Within WC, NaBaPdH<sub>3</sub> (P6<sub>3</sub>/mmc) is found to have a formation energy from the elements of -0.45 eV per atom.
Within PBEsol, the (11-20) surface of InAlN2 (R3m) (6.6 Å film) is found to have a surface energy σ of 1.58 J/m².
Within HSE06@PBE, the (11-20) surface of CdZnSe2 (P3m1) (6.2 Å film) is found to have an EA of 3.68 eV.
Within PBEsol, Br<sub>S</sub> (site 2 of 2) in KS (P-62m) (16.7% Br) (remark: doubtful) is found to have a net spin magnetic moment per cell of 0.500 Bohr magnetons and a largest atomic spin magnetic moment of 0.346 Bohr magnetons.
Within PBE, the wurtzite ZnSe(10-10) surface (P6<sub>3</sub>mc) (3.4 Å film) (remark: doubtful: it includes the strain energy of another functional's geometry) is found to have a surface energy σ of 0.20 J/m². Measurements on ZnSe (F-43m) find a surface energy of 0.6 J/m² ((110) face, fracture energy, fracture experiments).
Ta<sub>Nb</sub> in NbSiC<sub>2</sub> (P6<sub>3</sub>mc) (1 in 8) was studied in PBEsol (remark: doubtful: it includes the strain energy of another functional's geometry), where its substitutional energy equals -0.11 eV.
A sheet of BiSbI6 (R3) (3 layers) was studied in HSE06@PBE, where its EA equals 3.71 eV.
Within RPBE, a 2D form of HfTe<sub>2</sub> (P-3m1) (1 layer) is found to have a N(E) within ~0.2 eV of E<sub>F</sub> of 0.283 states/eV per atom.
ordered Mg<sub>0.5</sub>Zn<sub>0.5</sub>Ga<sub>2</sub>O<sub>4</sub> (F-43m) was studied in PBEsol, where its one-third of the trace of the high-frequency dielectric tensor equals 3.938, its n<sub>avg</sub> (long-wavelength limit, mean over directions) equals 1.984 and its birefringence (n<sub>e</sub> − n<sub>o</sub>) equals 0.000. In the lab, Mg0.5Zn0.5Ga2O4 (alloy, spinel, Fd-3m) shows a refractive index of 2.013 (single crystal, at 300 nm, ellipsometry).
A slab cut parallel to the (0001) plane of Sb (about 7 Å thick) was studied in WC, where its calculated electronic band gap equals 0.00 eV.
Within PBE, the Pb<sub>7</sub>S<sub>6</sub>Se(110) surface (C2/m) (8.3 Å film) is found to have a surface energy σ of 0.31 J/m².
Hg<sub>2</sub>SnSe<sub>4</sub> (C2) was studied in HSE06, where its calculated electronic band gap equals 1.00 eV.